DFT results

V_O + 2 H near the a-HfO2/a-InGaZn4O7 interface, 0.2 Å into the amorphous HfO2 from interface 1; DFT (r2SCAN) (remark: one site in one model; one charge is only metastable; the passivant doesn't stay bonded at the defect; the defect moves or rebonds away from this site; a nearby site is lower; a lower state of another sort isn't counted; includes a wider rearrangement of the stack; the same calculation in HSE06 missed its lab check); thermodynamic charge-state transition energy (+4/+2) measured from the valence band top of amorphous InGaZn4O7: 2.34 eV
O interstitial near the amorphous Al2O3/amorphous InGaZn4O7 interface, 2.5 Å into the amorphous InGaZn4O7 from interface 2, bonded to 3 In at charge 0, bonded to 3 In at charge -2; DFT (r2SCAN) (remark: one site in one model; a metastable level in HSE06; the glass itself may hold the carrier; the defect moves or rebonds away from this site; the same calculation in HSE06 missed its lab check); thermodynamic charge-state transition energy (0/-1) measured from the valence band top of amorphous InGaZn4O7: 1.03 eV